CaS(100) grown on CdP₂(100) was studied in r2SCAN+rVV10, where its ideal work of separation equals 0.470 J m⁻², its minimum interfacial distance equals 2.74 angstrom and its interface dipole Δ equals -0.720 eV.
Fm-3m Pt(111) on R-3c RhF3(01-12) was studied in r2SCAN+rVV10 (remark: this method failed a lab check: work of separation), where its ideal work of separation equals 1.08 J m⁻².
RuO₂(101) grown on InP(110) was studied in r2SCAN+rVV10, where its minimum interfacial distance equals 1.64 angstrom and its interface dipole Δ equals 0.598 eV.
Pa2HfSiN2 (Pmmn) was studied in r²SCAN, where its theoretical density equals 12.31 g cm⁻³, its energy relative to competing phases equals 38 meV/atom, its cohesive energy per atom equals 7.00 eV/atom and its density of states at the Fermi level equals 0.48 per eV per atom.
Nb₄MgN₃ (R3̄m) was studied in r²SCAN, where its shear modulus of elasticity equals 117 GPa and its Young's modulus of elasticity equals 301 GPa.
Within r2SCAN+rVV10, Tm(0001) grown on hexagonal GaN(101̄0) (remark: this method failed a lab check: work of separation) is found to have an ideal work of separation of 3.33 J m⁻².
Within r2SCAN+rVV10, TiW(100) [bcc (100)] grown on CaS(100) is found to have a minimum interfacial distance of 2.57 angstrom and an interface dipole Δ of 1.48 eV.
K₂Se(110) grown on Cu₃NbS₄(110) was studied in r2SCAN+rVV10, where its minimum interfacial distance equals 2.29 angstrom.
B₄C (tetraboron carbide) (P1̄) was studied in HSE06, where its theoretical band-gap energy equals 3.76 eV. As measured, B4C (R-3m) has a band gap of 2.09 eV (optical measurements).
Within r2SCAN+rVV10, GaSb(100) grown on KMnF₃(100) is found to have an ideal work of separation of 0.597 J m⁻², a minimum interfacial distance of 2.01 angstrom and an interface dipole Δ of 1.12 eV.
c-boron nitride was studied in r²SCAN, where its shear modulus of elasticity equals 403 GPa and its Young's modulus of elasticity equals 901 GPa. In experiments on BN (F-43m), the shear modulus is 405 GPa (cubic (c-BN)) and the Young's modulus is 847 GPa (cubic).
KF(100) deposited on SrTiO₃(100) was studied in r2SCAN+rVV10 with HSE06 band edges, where its valence band offset ΔE_v (positive if lower in SrTiO₃) equals -2.93 eV and its conduction band offset ΔE_c (positive if lower in SrTiO₃) equals 2.14 eV.
Within r2SCAN+rVV10, the LiNbO₃(112̄0)–Ir(001) interface (remark: this method failed a lab check: a work of adhesion's change between two substrates) is found to have an ideal work of separation of 1.62 J m⁻², a work of adhesion (limited to the metal's work of cohesion) of 1.62 J m⁻² and a contact angle (CA) of 123 °.
Within r2SCAN+rVV10, ZrTe₃(001) grown on GaAs(100), fit 2 (remark: this method failed a lab check: work of separation) is found to have an ideal work of separation of 0.419 J m⁻².
Within r²SCAN, a (311)-oriented surface of SiO₂ (silicon(IV) oxide) (Pn3̄m) (remark: may be polar) is found to have a specific surface energy of 1.44 J m⁻². In the lab, SiO2 (amorphous, fused silica) shows a mean surface energy of 0.3 J/m² (approximate, solid-vapour).
Ir(111) grown on B₆P(101̄1), fit 2 was studied in r2SCAN+rVV10, where its minimum interfacial distance equals 2.18 angstrom and its interface dipole Δ equals -0.397 eV.
Within HSE06+SOC, In0.25Ga0.75As/In0.5Al0.5P on In0.5Al0.5P(001) is found to have a conduction band offset ΔE_c (positive if lower in In₀.₂₅Ga₀.₇₅As) of 0.404 eV, a valence band offset ΔE_v (positive if lower in In₀.₅Al₀.₅P) of 0.853 eV, a theoretical band gap of In₀.₂₅Ga₀.₇₅As of 0.934 eV and a theoretical band gap of In₀.₅Al₀.₅P of 2.19 eV.
Within r2SCAN+rVV10 with HSE06 band edges, Ho₂O₂Se(0001) deposited on hexagonal GaN(0001)A (remark: 4f levels left out) is found to have a valence band offset ΔE_v (positive if lower in GaN) of 1.30 eV and a conduction band offset ΔE_c (positive if lower in GaN) of 1.06 eV.
Within HSE06+SOC, the Al₀.₀₆₂₅Ga₀.₉₃₇₅As₀.₅Sb₀.₅–In₀.₂₅Ga₀.₇₅As heterointerface on InP(001) is found to have a conduction band offset ΔE_c (positive if lower in Al₀.₀₆₂₅Ga₀.₉₃₇₅As₀.₅Sb₀.₅) of -0.466 eV, a valence band offset ΔE_v (positive if lower in In₀.₂₅Ga₀.₇₅As) of 0.250 eV, a theoretical band gap of Al₀.₀₆₂₅Ga₀.₉₃₇₅As₀.₅Sb₀.₅ of 0.824 eV and a theoretical band gap of In₀.₂₅Ga₀.₇₅As of 0.609 eV.
Ta(100) grown on rhombohedral GeTe(112̄0), fit 2 was studied in r2SCAN+rVV10 (remark: this method failed a lab check: work of separation), where its ideal work of separation equals 3.57 J m⁻².
Co₂Si(100) grown on cubic C(110), fit 2 was studied in r2SCAN+rVV10, where its minimum interfacial distance equals 1.89 angstrom.
Within r2SCAN+rVV10, Ti(101̄1) grown on InGaP₂(100) [zincblende (110)] (remark: this method failed a lab check: work of separation) is found to have an ideal work of separation of 2.96 J m⁻².
Within HSEsol, NaSi₂N₃ (P3₁) is found to have a theoretical band-gap energy of 5.64 eV.
Within r2SCAN+rVV10, GaSb(110) grown on cubic ZnS(110) is found to have an ideal work of separation of 0.378 J m⁻², a minimum interfacial distance of 2.40 angstrom and an interface dipole Δ of -0.359 eV.
Within r2SCAN with hybrid band edges, amorphous Hf1O1.22N0.52 on GaN (remark: a learned potential made the glass; this method failed a lab check: barrier for electrons) is found to have a conduction band offset ΔE_c (positive if lower in GaN) of 0.974 eV.
Hf₂ZnCaO₆ (R3̄) was studied in r²SCAN, where its total magnetic moment per atom equals 0.00 μB per atom.
Al₂Ni₂TaSc (C2/m) was studied in r²SCAN, where its theoretical density equals 7.55 g cm⁻³, its cohesive energy per atom equals 5.27 eV/atom and its density of states at the Fermi level equals 0.656 per eV per atom.
SnGa₂BeP₄ (I4̄2m) was studied in r²SCAN, where its total magnetic moment per atom equals 0.00 μB per atom.
Fm-3m LiF(100) on P4/nmm NdOCl(001) was studied in r2SCAN+rVV10 with HSE06 band edges (remark: 4f levels left out), where its valence band offset ΔE_v (positive if lower in NdOCl) equals -1.56 eV and its conduction band offset ΔE_c (positive if lower in NdOCl) equals 4.35 eV.
Within r2SCAN+rVV10 with HSE06 band edges, a V₃B₂(201) contact to SnO₂(100) (remark: this method failed a lab check: a barrier's change between two metals on one substrate) is found to have an n-type Schottky barrier height of -0.502 eV and a p-type Schottky barrier height of 3.35 eV.
Ir₂Si(010) grown on B(011̄2) was studied in r2SCAN+rVV10, where its minimum interfacial distance equals 2.06 angstrom and its interface dipole Δ equals 0.334 eV.
PtSe₂(0001) grown on RbPrSe₂(0001) was studied in r2SCAN+rVV10 (remark: this method failed a lab check: work of separation), where its ideal work of separation equals 0.267 J m⁻².